First-principles data

r2SCAN meta-GGA gives a tetragonal LiPb3(112) slab [I4/mmm, no. 139] (remark: on (112), O next to Li, H to Pb) an activation barrier E_a for H2O(ads) dissociation calculated with the r2SCAN functional of 1.36 eV, an activation barrier E_a for dissociative adsorption of H2O(g) calculated with the r2SCAN functional of 0.69 eV and a H2O dissociation TS energy (r2SCAN) of 0.693 eV. r2SCAN meta-GGA gives an orthorhombic K2InBi(110) slab [Pbcm, no. 57] (remark: on (110), O next to K, H to Bi and K) an activation barrier E_a for H2O(ads) dissociation calculated with the r2SCAN functional of 0.51 eV and a H2O dissociation TS energy (r2SCAN) of -0.203 eV. r2SCAN meta-GGA predicts that a tetragonal BaAuSn3(112) slab [I4mm, no. 107] (remark: on the Sn side of (112), O next to Ba, H to Sn) has an activation barrier E_a for H2O(ads) dissociation calculated with the r2SCAN functional of 1.20 eV, an activation barrier E_a for dissociative adsorption of H2O(g) calculated with the r2SCAN functional of 0.51 eV and a H2O dissociation TS energy (r2SCAN) of 0.513 eV. r2SCAN meta-GGA gives the (01-18) surface of Y3MgZn4 [R-3m] (remark: on (01−18), O next to Y, H to Y and Zn) an activation barrier E_a for H2O(ads) dissociation calculated with the r2SCAN functional of 0.19 eV, an adsorption energy ΔE_ads of H2O dissociated into neighboring fragments, calculated with r2SCAN of -3.26 eV and a H2O dissociation TS energy (r2SCAN) of -0.787 eV. r2SCAN meta-GGA gives a rhombohedral La2Ir7(0001) slab [R-3m, no. 166] (remark: on (0001), O next to La, H to Ir and La) an activation barrier E_a for H2O(ads) dissociation calculated with the r2SCAN functional of 0.15 eV and a H2O dissociation TS energy (r2SCAN) of -0.656 eV. r2SCAN meta-GGA predicts that an orthorhombic HfNbNi6(010) slab [Pmm2, no. 25] (remark: on the HfNi3 side of (010), O next to Hf, H to Hf and Ni) has an activation barrier E_a for H2O(ads) dissociation calculated with the r2SCAN functional of 0.40 eV and a H2O dissociation TS energy (r2SCAN) of -0.633 eV. r2SCAN meta-GGA gives an orthorhombic NbPtSi(210) slab [Pnma, no. 62] (remark: on (210), O next to Nb, H to Pt) an activation barrier E_a for H2O(ads) dissociation calculated with the r2SCAN functional of 0.50 eV, an adsorption energy ΔE_ads of H2O dissociated into neighboring fragments, calculated with r2SCAN of -1.62 eV and a H2O dissociation TS energy (r2SCAN) of -0.571 eV. r2SCAN meta-GGA gives the (20-1) surface of Ti8C3N2 [C2/m] (remark: on the Ti2C side of (20−1), O next to Ti, H to C and Ti) an activation barrier E_a for H2O(ads) dissociation calculated with the r2SCAN functional of 0.61 eV and a H2O dissociation TS energy (r2SCAN) of -0.337 eV. r2SCAN meta-GGA gives a tetragonal LiMnZn6(112) slab [P4/mmm, no. 123] (remark: on (112), O nearest to Li and Zn, H to Zn) an activation barrier E_a for H2O(ads) dissociation calculated with the r2SCAN functional of 0.97 eV, an activation barrier E_a for dissociative adsorption of H2O(g) calculated with the r2SCAN functional of 0.42 eV and a H2O dissociation TS energy (r2SCAN) of 0.415 eV. r2SCAN meta-GGA gives a cubic Ti2WGa(110) slab [Fm-3m, no. 225] (remark: on (110), next to Ti) an activation barrier E_a for H2O(ads) dissociation calculated with the r2SCAN functional of 0.44 eV and a H2O dissociation TS energy (r2SCAN) of -0.464 eV. r2SCAN meta-GGA predicts that the (110) surface of ε-Ti2N [P42/mnm] (remark: on (110), next to Ti) has an activation barrier E_a for H2O(ads) dissociation calculated with the r2SCAN functional of 0.09 eV, an adsorption energy ΔE_ads of H2O dissociated into neighboring fragments, calculated with r2SCAN of -3.75 eV and a H2O dissociation TS energy (r2SCAN) of -1.181 eV. r2SCAN meta-GGA gives a tetragonal Ti2TaSi2(001) slab [P4/mbm, no. 127] (remark: on the Ti side of (001), nearest to Ti) an activation barrier E_a for H2O(ads) dissociation calculated with the r2SCAN functional of 0.11 eV and a H2O dissociation TS energy (r2SCAN) of -0.91 eV. r2SCAN meta-GGA predicts that an orthorhombic La5Bi4Te(010) slab [Immm, no. 71] (remark: on (010), O next to La, H to Bi and La) has an activation barrier E_a for H2O(ads) dissociation calculated with the r2SCAN functional of 0.89 eV, an activation barrier E_a for dissociative adsorption of H2O(g) calculated with the r2SCAN functional of 0.11 eV and a H2O dissociation TS energy (r2SCAN) of 0.114 eV. r2SCAN meta-GGA gives a hexagonal Fe3InSn2(0001) slab [P6/mmm, no. 191] (remark: on the Fe3In side of (0001), next to Fe) an activation barrier E_a for H2O(ads) dissociation calculated with the r2SCAN functional of 0.65 eV, an activation barrier E_a for dissociative adsorption of H2O(g) calculated with the r2SCAN functional of 0.27 eV, an adsorption energy ΔE_ads of H2O dissociated into neighboring fragments, calculated with r2SCAN of -1.69 eV and a H2O dissociation TS energy (r2SCAN) of 0.266 eV. r2SCAN meta-GGA gives the (221) surface of Mn6CoRu [Cmmm] (remark: on (221), O next to Mn, H to Co and Mn) an activation barrier E_a for H2O(ads) dissociation calculated with the r2SCAN functional of 0.54 eV, an activation barrier E_a for dissociative adsorption of H2O(g) calculated with the r2SCAN functional of 0.01 eV, an adsorption energy ΔE_ads of H2O dissociated into neighboring fragments, calculated with r2SCAN of -2.27 eV and a H2O dissociation TS energy (r2SCAN) of 0.006 eV. r2SCAN meta-GGA gives an AuCu3-type UGe3(111) slab [Pm-3m, no. 221] (remark: on (111), O next to U, H to Ge and U) an activation barrier E_a for H2O(ads) dissociation calculated with the r2SCAN functional of 0.77 eV, an activation barrier E_a for dissociative adsorption of H2O(g) calculated with the r2SCAN functional of 0.01 eV, an adsorption energy ΔE_ads of H2O dissociated into neighboring fragments, calculated with r2SCAN of -1.01 eV and a H2O dissociation TS energy (r2SCAN) of 0.013 eV. r2SCAN meta-GGA predicts that an orthorhombic ZrPtZn(130) slab [Cmcm, no. 63] (remark: on (130), O next to Zr, H to Pt and Zr) has an activation barrier E_a for H2O(ads) dissociation calculated with the r2SCAN functional of 0.22 eV, an adsorption energy ΔE_ads of H2O dissociated into neighboring fragments, calculated with r2SCAN of -2.22 eV and a H2O dissociation TS energy (r2SCAN) of -0.855 eV. r2SCAN meta-GGA predicts that an orthorhombic MnCoB3(131) slab [Cmcm, no. 63] (remark: on (131), O next to B, H to Co) has an activation barrier E_a for H2O(ads) dissociation calculated with the r2SCAN functional of 1.05 eV, an activation barrier E_a for dissociative adsorption of H2O(g) calculated with the r2SCAN functional of 0.51 eV and a H2O dissociation TS energy (r2SCAN) of 0.507 eV. r2SCAN meta-GGA predicts that a monoclinic Sr3Ni2In3(100) slab [C2/m, no. 12] (remark: on the first side of (100), O next to Sr, H to In and Sr) has an activation barrier E_a for H2O(ads) dissociation calculated with the r2SCAN functional of 0.29 eV and a H2O dissociation TS energy (r2SCAN) of -0.511 eV. r2SCAN meta-GGA gives a tetragonal V2Sb(001) slab [I4/mmm, no. 139] (remark: on (001), O next to V, H to Sb) an activation barrier E_a for H2O(ads) dissociation calculated with the r2SCAN functional of 1.33 eV, an activation barrier E_a for dissociative adsorption of H2O(g) calculated with the r2SCAN functional of 0.52 eV, an adsorption energy ΔE_ads of H2O dissociated into neighboring fragments, calculated with r2SCAN of 0.14 eV and a H2O dissociation TS energy (r2SCAN) of 0.517 eV. r2SCAN meta-GGA gives a monoclinic Ta2Nb3C4(31-2) slab [C2/m, no. 12] (remark: on (31−2), next to Nb and Ta) an activation barrier E_a for H2O(ads) dissociation calculated with the r2SCAN functional of 0.52 eV, an adsorption energy ΔE_ads of H2O dissociated into neighboring fragments, calculated with r2SCAN of -1.65 eV and a H2O dissociation TS energy (r2SCAN) of -0.196 eV. r2SCAN meta-GGA predicts that the (110) surface of Ru4Al3B2 [P4/mmm] (remark: on (110), O next to Al, H to Ru) has an activation barrier E_a for H2O(ads) dissociation calculated with the r2SCAN functional of 0.40 eV, a H2O dissociation TS energy (r2SCAN) of -0.3 eV and an adsorption energy ΔE_ads of H2O dissociated into neighboring fragments, calculated with r2SCAN of -1.49 eV. r2SCAN meta-GGA gives a rhombohedral Ti3WC4(01-18) slab [R-3m, no. 166] (remark: on (01−18), O next to Ti, H to C and Ti) an activation barrier E_a for H2O(ads) dissociation calculated with the r2SCAN functional of 0.46 eV and a H2O dissociation TS energy (r2SCAN) of -0.204 eV. r2SCAN meta-GGA predicts that a tetragonal ScNi2Si2(103) slab [I4/mmm, no. 139] (remark: on (103), O next to Sc, H to Sc and Si) has an activation barrier E_a for H2O(ads) dissociation calculated with the r2SCAN functional of 0.65 eV, an adsorption energy ΔE_ads of H2O dissociated into neighboring fragments, calculated with r2SCAN of -1.12 eV and a H2O dissociation TS energy (r2SCAN) of -0.143 eV. r2SCAN meta-GGA gives the (31-1) surface of Hf2Ta2C3 [C2/m] (remark: on (31−1), nearest to Hf) an activation barrier E_a for H2O(ads) dissociation calculated with the r2SCAN functional of 0.40 eV and a H2O dissociation TS energy (r2SCAN) of -0.406 eV. r2SCAN meta-GGA gives an orthorhombic FeCo2B(110) slab [Pnma, no. 62] (remark: on (110), O next to Co and Fe, H to Co) an activation barrier E_a for H2O(ads) dissociation calculated with the r2SCAN functional of 0.82 eV, an activation barrier E_a for dissociative adsorption of H2O(g) calculated with the r2SCAN functional of 0.15 eV and a H2O dissociation TS energy (r2SCAN) of 0.149 eV. r2SCAN meta-GGA predicts that the (11-20) surface of NiAs-type PtBi [P63/mmc] (remark: on (11−20), O next to Bi, H to Pt) has an activation barrier E_a for H2O(ads) dissociation calculated with the r2SCAN functional of 1.11 eV, an activation barrier E_a for dissociative adsorption of H2O(g) calculated with the r2SCAN functional of 0.84 eV, an adsorption energy ΔE_ads of H2O dissociated into neighboring fragments, calculated with r2SCAN of 0.23 eV and a H2O dissociation TS energy (r2SCAN) of 0.84 eV. r2SCAN meta-GGA gives a tetragonal Hf4Fe4Ge7(100) slab [I4/mmm, no. 139] (remark: on the Ge side of (100), nearest to Hf) an activation barrier E_a for H2O(ads) dissociation calculated with the r2SCAN functional of 0.27 eV and a H2O dissociation TS energy (r2SCAN) of -0.919 eV. r2SCAN meta-GGA gives a monoclinic Nb2Te(001) slab [C2/m, no. 12] (remark: on (001), next to Nb) an activation barrier E_a for H2O(ads) dissociation calculated with the r2SCAN functional of 1.33 eV, an activation barrier E_a for dissociative adsorption of H2O(g) calculated with the r2SCAN functional of 0.74 eV, an adsorption energy ΔE_ads of H2O dissociated into neighboring fragments, calculated with r2SCAN of -0.27 eV and a H2O dissociation TS energy (r2SCAN) of 0.74 eV. r2SCAN meta-GGA predicts that a hexagonal SrCu2Al3(10-10) slab [P6/mmm, no. 191] (remark: on the SrAl side of (10−10), O next to Sr, H to Al and Sr) has an activation barrier E_a for H2O(ads) dissociation calculated with the r2SCAN functional of 0.20 eV and a H2O dissociation TS energy (r2SCAN) of -0.53 eV. r2SCAN meta-GGA predicts that a tetragonal RhSn2(110) slab [I4/mcm, no. 140] (remark: on the first side of (110), nearest to Rh and Sn) has an activation barrier E_a for H2O(ads) dissociation calculated with the r2SCAN functional of 0.93 eV, an activation barrier E_a for dissociative adsorption of H2O(g) calculated with the r2SCAN functional of 0.71 eV, an adsorption energy ΔE_ads of H2O dissociated into neighboring fragments, calculated with r2SCAN of 0.02 eV and a H2O dissociation TS energy (r2SCAN) of 0.714 eV. r2SCAN meta-GGA gives a triclinic Ti2Ta3W(01-1) slab [P-1, no. 2] (remark: on (01−1), O next to Ta and Ti, H to Ta, Ti and W) an activation barrier E_a for H2O(ads) dissociation calculated with the r2SCAN functional of 0.18 eV, an adsorption energy ΔE_ads of H2O dissociated into neighboring fragments, calculated with r2SCAN of -3.27 eV and a H2O dissociation TS energy (r2SCAN) of -0.678 eV.